Calculated properties

Task: estimate the LAK result for C15 SrPt2 (r2SCAN structure).
Answer: areal ballistic conductance for transport normal to the (001) plane 0.577 ×10¹⁵ S/m², areal ballistic conductance for transport normal to the (110) plane 0.589 ×10¹⁵ S/m² and areal ballistic conductance for transport normal to the (111) plane 0.566 ×10¹⁵ S/m²

Q: What does r²SCAN-D4//ωB97X-D3(BJ) give for the reaction InCl(OH)2(g) → In(OH)2(g) + Cl(g) (remark: not checked against measurements)?
A: The 0 K bond dissociation energy is 3.68 eV.

Task: estimate the GGA-PBEsol result for diffusion of the Zr_{Ga}-V_{Ga} complex in cubic gallium(III) arsenide (path: the lowest for long-range travel, charge -2).
Answer: barrier height for migration 1.85 eV

Task: estimate the ωB97M-V/C-PCM//B3LYP-D4 result for the conversion of SiHF2(GeH3) and H2O to SiHF2(OH) and GeH4 in an aqueous medium (undissociated molecules at 1 mol/L in pure water, no explicit solvent) (remark: checked against only a few measurements).
Answer: reaction free energy at 25 °C -123.8 kJ/mol

Task: estimate the r²SCAN+rVV10 result for an unsupported 8-cation-layer HfO2 (100) slab cleaved from the tetragonal P42/nmc phase (indexed on a 3.6 × 3.6 × 5.2 Å cell, with 1 × (3 O replaced by 2 N) on each face per 37 Å² cell) (remark: not checked against measurements; it may have no barrier to the lower form; only metastable).
Answer: avg. cation Bader charge, cation layer no. 1 from surface, avg. of both faces 2.47 e, avg. cation Bader charge, cation layer no. 2 from surface, avg. of both faces 2.54 e, avg. cation Bader charge, cation layer no. 3 from surface, avg. of both faces 2.65 e and avg. cation Bader charge, cation layer no. 4 from surface, avg. of both faces 2.67 e

Task: estimate the r²SCAN result for an O atom (bonded to 2 In, 1 Ga and 1 Zn; 3.10 Å from the defect) at an O vacancy (charge +2; the missing O was bonded to 1 In, 1 Ga and 2 Zn; nearest metals Zn at 2.3 Å, In at 2.7 Å, Zn at 2.7 Å, Ga at 2.9 Å and Ga at 3.3 Å) in a-InGaZnO (In:Ga:Zn = 3:1:2) (remark: not checked against measurements; a learned potential made the glass; without the cell's charged background, about 0.2 eV higher per unit of positive charge; with the core hole its sign may differ).
Answer: O 1s binding energy shift in the initial-state approximation, relative to the O mean in the pristine film 0.21 eV and O 1s BE shift (initial state only, same atom, defective minus pristine) 0.01 eV

Task: estimate the r²SCAN+rVV10 result for one Ar atom in a-SiOₓ (x = 1.75, Si40O70 model) (at one cell's lowest site, centred 3.44 Å from the nearest atom of the undisturbed glass, closest contact Ar to O 3.44 Å, at rest) (remark: the glass is a bond-switching model).
Answer: QTAIM charge of Ar 0.00 e, maximum atomic displacement of the glass 0.01 Å and glass strain energy 0.00 eV

Task: estimate the ωB97M-V//ωB97X-D3(BJ) result for the gas-phase dissociative ionization e⁻ + CH2SH → HSCH⁺ + H + 2 e⁻ (parent molecule: sulfanylmethyl radical) (remark: not checked against measurements).
Answer: thermodynamic threshold energy at 0 K 12.37 eV

Q: What does r²SCAN give for the hydrogen interstitial neighboring yttrium on the aluminum site in sapphire (aluminium oxide) (charge +1, C1 symmetry, atom: the defect's H, with 1 O as neighbours)?
A: The H···O distance to the nearest acceptor that the O–H bond points toward is 1.73 Å, the O···O distance to the nearest acceptor that the O–H bond points toward is 2.56 Å and the donor–hydrogen–acceptor angle for O–H and the nearest acceptor it faces (O) is 139 °.

Task: estimate the ωB97M-V/SMD//B3LYP-D4 result for the aqueous oxidation of the Si-Ge bond of Si(SiH3)2(OH)-GeH3 (a cluster model of SiGe) by peracetic acid (3 further explicit waters, etchant at 1 mol/L, multistep oxidation) (remark: this method missed its lab check).
Answer: complexation free energy at 25 °C (reactant complex minus separated reactants) 17.9 kJ/mol, G_rel of the 1st TS (Si–O formation with 2-fold H transfer, 25 °C, separated reactants as reference) 81.9 kJ/mol, free energy ΔG of the reaction intermediate referenced to infinitely separated reactants (adduct, 25 °C) 74.3 kJ/mol, Gibbs free energy change from the free reactants to the second transition state (Ge–O bond forms as the Si–Ge and O–O bonds break) at 25 °C 88.1 kJ/mol and Gibbs free energy of the product complex relative to the separated reactants at 25 °C -432.9 kJ/mol

Q: What does HSE06 on r²SCAN geometries give for an In atom (neighbours O at 2.12, 2.13, 2.15, 2.16 and 2.22 Å; nearest metal Ga at 3.15 Å; 4.81 Å from the defect) at an O vacancy (charge +1; the missing O was bonded to 2 Ga; nearest metals Ga at 1.7 Å, Ga at 1.9 Å, Ga at 2.6 Å, In at 3.3 Å and In at 3.6 Å) in amorphous InGaO_x (In/Ga = 1/2) (remark: a learned potential made the glass; this form is never the stable one in HSE06)?
A: The s-orbital spin population in the atom's PAW sphere is 0.004 electrons, the np↑ − np↓ within the atomic PAW sphere is 0.004 electrons and the nd↑ − nd↓ in the atom's PAW sphere is 0.002 electrons.

Task: estimate the r²SCAN+rVV10 result for wurtzite ZnO with Mg on 66.7% of the cation sites (stress-free, one quasi-random Mg32Zn16O48 cell, single domain) (remark: not checked against measurements).
Answer: e33 1.66 C/m², e31 -0.68 C/m², e15 -0.44 C/m² and effective e31 of a clamped film -1.73 C/m²

Q: What does r²SCAN-D4//ωB97X-D3(BJ) give for the gas-phase DEA reaction IrCl2Br + e⁻ → IrClBr⁻ + Cl (remark: not checked against measurements)?
A: The thermodynamic threshold energy at 0 K is -0.14 eV.

Q: What does r²SCAN+rVV10//rev-vdW-DF2 give for Al(CH3)3 on Rh(111) (remark: the same calculation in rev-vdW-DF2 missed its lab check on binding energies; the slab's lower magnetic state isn't used)?
A: The ΔG of adsorption at 200 °C and a pressure of 10 Pa, harmonic adsorbate model is -1.28 eV, the ΔG of adsorption at 300 °C and a pressure of 10 Pa, harmonic adsorbate model is -1.01 eV and the ΔG of adsorption at 400 °C and a pressure of 10 Pa, harmonic adsorbate model is -0.73 eV.

Task: estimate the rev-vdW-DF2 result for CH3CH adsorbed on Ni-terminated δ-Ni2Si(100) (axes b < a < c).
Answer: closest C(ads)–Si(surf) contact 1.87 Å, closest C(ads)–Ni(surf) contact 2.02 Å, carbon–hydrogen bond length in the adsorbate 1.10 Å and d_C–C of the adsorbed species 1.51 Å

Q: What does CCSD(T)//ωB97X-D3(BJ) give for the gas-phase DEA reaction CHFClI + e⁻ → CHFCl⁻ + I (remark: not checked against measurements)?
A: The thermodynamic threshold energy at 0 K is 0.89 eV.

Q: What does transition-state theory on RPBE with r²SCAN+rVV10's prefactor give for H/Mo(110) (single adatom) (remark: the same calculation in r2SCAN+rVV10 missed its lab check on barriers)?
A: The k_hop,2 per path, second-easiest direction (T = 25 °C) is 1.2e+10 s⁻¹, the k_hop,2 per path, second-easiest direction (T = 100 °C) is 5.2e+10 s⁻¹, the k_hop,2 per path, second-easiest direction (T = 250 °C) is 2.7e+11 s⁻¹ and the k_hop,2 per path, second-easiest direction (T = 400 °C) is 6.8e+11 s⁻¹.

Task: estimate the r²SCAN+rVV10 result for the etch step (*Si)3SiF + MeOH(g) → (*Si)3Si(OCH3) + HF(g) (MeOH replacing F) on Si(111), with one F on each top Si atom (1.15 nm² cell) (remark: this method missed its lab check on barriers).
Answer: forward barrier from the adsorbed state 0.85 eV, saddle-point energy relative to the separated-reactant asymptote 0.46 eV, reverse barrier from the adsorbed products 0.64 eV and overall energy barrier (largest increase from any state to a subsequent one, including desorption) 0.85 eV

Task: estimate the PBEsol + Landauer transport result for the Σ55 (756)[11-2] symmetric tilt grain boundary in fcc Cu (remark: the same calculation in r2SCAN missed its lab check).
Answer: ASR (area-specific resistance) 0.172 fΩ m², mean reflection coefficient for electrons 16.1 % and G/A (Landauer) 0.9358 ×10¹⁵ S/m²

Q: What does RPBE + a Boltzmann size-effect model give for Al6Re (space group Cmcm) (averaged over orientations, single crystal with fully diffuse surfaces) (remark: not checked against measurements; its bulk resistivity comes from a calculation that missed its lab check)?
A: The square-wire resistivity at 295 K and 5 nm linewidth is 137 micro-ohm cm, the square-wire resistivity at 295 K and 10 nm linewidth is 98.8 micro-ohm cm, the square-wire resistivity at 295 K and 20 nm linewidth is 79.7 micro-ohm cm and the square-wire resistivity at 295 K and 50 nm linewidth is 68.8 micro-ohm cm.

Q: What does RPBE//rev-vdW-DF2 give for the reaction OH* → H* + O* on Ru(10-15) precovered with 8.9 O per nm² (1.35 nm² cell) (remark: the barrier may be too high, as the path starts above the reactants' lowest state; the layer rearranges into a higher form than its reference, and a lower one may exist; the search may have missed a lower arrangement of the layer)?
A: The ΔETS relative to the clean surface (gas-phase reference for both) is 1.26 eV.

Task: estimate the transition-state theory on PBE0-D3(BJ) result for the gas-phase reaction TiEt4 + H2S → TiEt3(SH) + C2H6 (remark: not checked against measurements; the barrier from the reactants' complex may be much higher).
Answer: common logarithm of the pseudo-unimolecular rate constant in s⁻¹ at 200 °C with the co-reactant at 100 Pa -0.8, common logarithm of the pseudo-unimolecular rate constant in s⁻¹ at 300 °C with the co-reactant at 100 Pa -0.4 and common logarithm of the pseudo-unimolecular rate constant in s⁻¹ at 400 °C with the co-reactant at 100 Pa -0.1

Task: estimate the transition-state theory on r²SCAN-D4//PBE0-D3(BJ) result for the gas-phase reaction AlH3 → AlH + H2 (remark: not checked against measurements).
Answer: log10[k∞(200 °C)/s⁻¹] -13.3, log10[k∞(300 °C)/s⁻¹] -8.4 and log10[k∞(400 °C)/s⁻¹] -5.0

Task: estimate the HSE06 + one-dimensional multiphonon theory result for Si on N's site in wurtzite GaN (space group P63mc) (net spin 1 μB at charge +2 and 2 μB at charge +1, in a metastable form at charge +1) (remark: it has rearranged away from the named sites; one charge is never the lowest (negative U); the same atoms are lower as another defect; from an extrapolated curve; such values missed their lab check badly, and real capture can be far faster).
Answer: electron capture cross-section σn at room temperature via direct multiphonon emission, defect charge q = +2 before capture 7e-14 cm², electron capture cross-section σn at 150 K via direct multiphonon emission, defect charge q = +2 before capture 1.5e-13 cm², electron capture cross-section σn at 450 K via direct multiphonon emission, defect charge q = +2 before capture 4.2e-14 cm², direct multiphonon electron capture coefficient at room temperature for the defect in charge state +2 1.8e-06 cm³/s and apparent activation energy for thermally activated electron capture, from σn(T) near 300 K, capture at charge +2 -0.03 eV

Q: What does GGA-PBEsol give for the band of the rock of CH3 bonded to N (mixed with the antisymmetric deformation of CH3 bonded to N; the highest in wavenumber of 3 such; 2 modes per cell) at the reacting site after the step N-H* + SiMe2(NMe2)2 → N-SiMe(NMe2)2* + CH4 on β-Si3N4(0001) with 6.0 NH2 and 6.0 NH per nm² (1.5 nm² cell) (remark: such values missed their lab check in r2SCAN+rVV10; the product may have lower forms)?
A: The intensity-weighted band center in the harmonic approximation is 1260 cm-1.

Q: What does r²SCAN+rVV10 give for a vacuum-separated ZrO2 (011) slab containing 8 cation planes and constructed from the non-centrosymmetric orthorhombic structure (space group Pca2_1) (polar axis c, with 2 × (F⁻ added on the positive face and O replaced by F on the negative face) per 38 Å² cell) (remark: not checked against measurements; it may have no barrier to the lower form; only metastable; the k-mesh can miss a band edge)?
A: The ionisation energy of the positively polarised face is 6.29 eV, the ionisation energy at the polarisation's negative face is 5.98 eV, the P+ surface electron affinity is 2.40 eV, the electron affinity (EA) on the face with negative polarisation charge is 2.09 eV and the calculated band-gap energy (counting any surface states) is 3.89 eV.

Task: estimate the ωB97X-D3(BJ) result for gaseous VH(O)Cl2.
Answer: dipole moment μ 0.63 D

Q: What does DD-PBE0 on HSE06 geometries give for the hydrogen interstitial neighboring fluorine on the oxygen site in alpha-quartz silicon dioxide (charge -1, spin 1/2, about C1 symmetry, nucleus: F with 1 Si at 1.68 Å, part of the defect, 2.79 Å from the atom with the most spin) (remark: this charge is never the stable one)?
A: The ¹⁹F isotropic hyperfine interaction A_iso is 42.7 MHz, the anisotropic ¹⁹F hyperfine constant b (A∥ = a + 2b) is 53.3 MHz and the net spin within the atom's Voronoi cell is 0.039 electrons.

Task: estimate the HISS result for oxygen vacancy (V_O) close to the interface between amorphous SiO2 and amorphous InGaZnO4 (model 2) (2.9 Å into the amorphous SiO2 from interface 1, at a site bonded to 2 Si, Fermi level at the VBM of amorphous InGaZnO4, against O2 molecules) (remark: one site in one model; the defect moves or rebonds away from this site; not converged with the cell's size; not checked against measurements).
Answer: defect formation energy in charge state +1 1.00 eV

Q: What does LAK on r²SCAN geometries give for a Zn atom (neighbours O at 1.94, 1.96 and 1.99 Å; H at 1.75 Å; nearest metal Zn at 2.77 Å; 1.75 Å from the defect) at interstitial H (charge 0; as H on metal; nearest metals Zn at 1.7 Å, Zn at 1.7 Å, Zn at 2.4 Å, Ga at 3.0 Å and Ga at 3.3 Å) in amorphous GaZnO_x (Ga/Zn = 1/5) (remark: a learned potential made the glass; this form is never the stable one in HSE06)?
A: The s-orbital spin population in the atom's PAW sphere is -0.003 electrons, the np↑ − np↓ within the atomic PAW sphere is 0.016 electrons and the nd↑ − nd↓ in the atom's PAW sphere is 0.041 electrons.

Task: estimate the GGA-PBEsol result for the open step along [11-2] on the (111) surface of Ir (space group Fm-3m) (unreconstructed, one layer high, from the vicinal (465) surface with terraces 13.6 Å wide, for the Ir atom with 6 neighbours within 3.25 Å).
Answer: outward relaxation perpendicular to the vicinal surface relative to the bulk-terminated position -0.16 Å, mean bond-length relaxation (d − d_bulk)/d_bulk -3.3 % and centre of gravity of the occupied d states referenced to the Fermi energy -2.77 eV

Task: estimate the PBE0-D3(BJ)//ωB97X-D3(BJ) result for the gas-phase ion-pair formation e⁻ + SiCl3(NHtBu) → SiCl2(NHtBu)⁺ + Cl⁻ + e⁻ (remark: not checked against measurements).
Answer: thermodynamic threshold energy at 0 K 7.83 eV